{"compound": "m-zirconia", "system": "Sr_Zr–Nb_Zr complex, -2 charge state, S = 1/2, symmetry close to C1", "method": "DD-PBE0 on HSE06 geometries", "spin population summed over all Nb atoms [electrons]": 0.74, "spin population summed over all O atoms [electrons]": 0.20, "spin population summed over all Sr atoms [electrons]": 0.00, "spin population summed over all Zr atoms [electrons]": 0.06}
{"compound": "Al(CH3)3 adsorbed on the Cl-precovered (5.9 nm⁻²), Al/Rh-terminated RhAl(110) surface", "system": "surface cell area 1.01 nm²", "method": "r2SCAN+rVV10//rev-vdW-DF2", "remark": "the same calculation in rev-vdW-DF2 missed its lab check on clean surfaces; the layer rearranges into a higher form than its reference, and a lower one may exist", "E_ad (negative = bound) [eV]": -1.16, "change in E_ads with respect to the pristine surface (positive = less strongly bound) [eV]": 0.51}
{"compound": "surface reaction SiH4_ad → SiH3_ad + H_ad on Si-terminated Mo3Si(110) in the presence of 8.9 coadsorbed Cl per nm²", "system": "surface cell area 1.35 nm²", "method": "rev-vdW-DF2", "remark": "this method missed its lab check on clean surfaces' barriers; the layer rearranges into a higher form than its reference, and a lower one may exist", "activation energy from the adsorbed reactant [eV]": 1.08, "E_a,rev (from separately adsorbed products) [eV]": 0.53, "transition-state level on the energy profile, with the gas-phase reactant as zero [eV]": 0.91}
{"compound": "amorphous InGaZnO4 with 6.9 OH per nm²", "system": "surface O atom (bonded to Ga and In, and to Hf of the adsorbate; 0.4 Å below the adsorbate-free surface's top heavy atom) beside the adsorbed product of the step O-H* + O-Hf(NEtMe)3* → (O)2Hf(NEtMe)2* + HNEtMe (earlier: Hf(NEtMe)4 binds at O-H and loses NEtMe as HNEtMe), coverage 0.86 per nm²", "method": "r2SCAN+rVV10", "remark": "one small patch, and a learned potential made the glass; the surface is metastable, as it has a lower form; the product may have lower forms", "O-Ga bond distance [Å]": 1.92, "O-In bond distance [Å]": 2.10, "d(O–Hf_ads) [Å]": 2.06}
{"compound": "amorphous ternary oxide containing indium and zinc in a mole ratio of 2 to 1", "system": "O atom (bonded to 4 In; 2.98 Å from the defect) at interstitial H (charge +1; as a hydroxyl; nearest metals In at 2.6 Å, In at 2.7 Å, In at 2.8 Å, In at 2.9 Å and In at 3.0 Å)", "method": "HSE06 on r2SCAN geometries", "remark": "such values missed their lab check; a learned potential made the glass", "¹⁷O NMR quadrupolar coupling parameter C_Q [MHz]": -1.30}
{"compound": "O vacancy in the near-interface region of SiO2 on strained Si0.75Ge0.25(001) (matched to Si)", "system": "0.1 Å into the amorphous SiO2 from interface 1, total charge +1, reaction: Si-H-Si → Si-Si + H on a nearby anion", "method": "HSE06 + transition-state theory with a kT/h prefactor", "remark": "one path at one site in one model; more than one step, with one saddle converged; not checked against measurements", "log₁₀ of the forward reaction rate (s⁻¹) including zero-point energy at 125 °C": -9.4, "log₁₀ of the forward reaction rate (s⁻¹) including zero-point energy at 400 °C": 0.0, "log10 of the ZPE-corrected reverse rate constant in s⁻¹ at 125 °C": 0.9, "log10 of the ZPE-corrected reverse rate constant in s⁻¹ at 400 °C": 6.0}
{"compound": "amorphous InGaZnO_x (In/Ga/Zn molar ratio 3/1/1)", "system": "O atom (bonded to 3 In and 1 Ga; 3.70 Å from the defect) at interstitial H (charge -1; as H on metal; nearest metals In at 1.8 Å, In at 2.2 Å, In at 2.8 Å, Ga at 3.6 Å and In at 3.6 Å)", "method": "HSE06 on r2SCAN geometries", "remark": "such values missed their lab check; a learned potential made the glass; the structure isn't a minimum in HSE06; usually not the lowest form at this charge; includes a lasting rearrangement of the glass", "¹⁷O NMR quadrupolar coupling parameter C_Q [MHz]": 4.96}
{"compound": "protonolysis reaction Hf(CH3O)2Cl2(g) + CH3OH(g) → Hf(CH3O)3Cl(g) + HCl(g)", "method": "PW6B95-D3(BJ)//ωB97X-D3(BJ)", "remark": "the same calculation in ωB97M-V missed its lab check on transition metals' reaction enthalpies", "Δ_rH(298 K) [kJ/mol]": 24.8}
{"compound": "Al(CH3)3 + CH3C(O)OH → Al(CH3C(O)O)(CH3)2 + CH4 (protonolysis, gas phase)", "method": "CCSD(T)//ωB97X-D3(BJ)", "Δ_rH(298 K) [kJ/mol]": -225.1}
{"compound": "zinc-blende SiGe", "space_group": "#216", "system": "Mn_Si, an ordered alloy, charge -1, spin 2, about Cs symmetry, nucleus: Ge with 3 Si at 2.36 to 2.40 Å and 1 Mn at 2.47 Å, 2.47 Å from the atom with the most spin, mean of 2 alike", "method": "hybrid DFT (HSE06)", "remark": "may be spin-contaminated; the isotropic part lacks core polarization", "⁷³Ge principal hyperfine coupling constant of smallest magnitude [MHz]": 7.49, "intermediate-magnitude principal value of the ⁷³Ge hyperfine tensor [MHz]": 7.59, "largest-magnitude principal value of the ⁷³Ge hyperfine tensor [MHz]": 10.2}
{"compound": "bixbyite scandium oxide", "system": "H_i–N_O complex, most favourable atomic arrangement for each defect charge", "method": "hybrid DFT (HSE06)", "remark": "not checked against measurements", "ΔE_f (q = 0) at a hydrostatic volume change ΔV/V_0 = -1.5% [meV]": 56, "ΔE_f (q = 0) at a hydrostatic volume change ΔV/V_0 = +1.5% [meV]": -55, "strain-induced change in formation energy of the defect in charge state 0, most favourable orientation, (001) biaxial strain of -2% [meV]": 45, "strain-induced change in formation energy of the defect in charge state 0, most favourable orientation, (001) biaxial strain of +2% [meV]": -107, "formation enthalpy change of the defect in charge state 0 with uniaxial loading along [110] to -1% strain, preferred orientation [meV]": -2, "formation enthalpy change of the defect in charge state 0 with uniaxial loading along [110] to +1% strain, preferred orientation [meV]": -39}
{"compound": "O vacancy with added F near the amorphous ZrO2/amorphous Al2O3 interface", "system": "at a depth of 5.2 Å in amorphous Al2O3 from interface 1", "method": "hybrid DFT (HSE06)", "remark": "one site in one model", "net spin polarization N↑ − N↓ in charge state +1 [μ_B]": 0.00, "d(F–Al), shortest bond of the F atom, q = +1 [Å]": 1.822, "IAO atomic charge of F for the defect in charge state +1 [e]": -0.44}